DFT results

Task: estimate the a calculation of effective masses (r²SCAN on HSE06's structure, without spin-orbit coupling) result for orthorhombic Ga2CdLi2O5 [No. 21].
Answer: distance from the electrons' edge to the other spin's 0.00 eV, electrons' distance to the next band at their edge 2.63 eV, holes' least distance to the next band, among the states near their edge 0.01 eV, hole mass in the lightest direction 3.43 mₑ, hole mass in the heaviest direction 15.92 mₑ and distance from the holes' edge to the other spin's 0.00 eV

Q: What does r²SCAN give for Si3F10 [C2]?
A: The calculated Kane energy of the transition across the least direct gap is 2.98 eV.

Q: What does GGA-PBEsol give for orthorhombic TiBa2O4 [No. 42]?
A: The largest longitudinal piezoelectric stress coefficient is 9.16 C/m², the largest longitudinal piezoelectric voltage coefficient is 40.9 mV m/N, the hydrostatic piezoelectric coefficient is 44.3 pC/N, the largest coupling of a longitudinal thickness vibration is 29.3 %, the least principal strain coefficient in a field along the polar axis is -27.4 pC/N and the largest coupling of a shear thickness vibration is 43.6 %.

Q: What does r²SCAN+rVV10 give for hexagonal InBiS2 [No. 193]?
A: The magnetic moment is 0.00 μB/atom.